Calculated properties

| Compound | Case | Functional | Remark | Coverage-averaged reaction energy, 0 → this coverage [eV] |
|---|---|---|---|---|
| H/RuAl(110) with 8.0 H atoms nm⁻² adsorbed on the originally clean surface | reaction H(g) → H(surface), 1.00 nm² slab cell | r2SCAN+rVV10 | this method missed its lab check; r2SCAN+rVV10's magnetism here may be an artefact | -3.18 |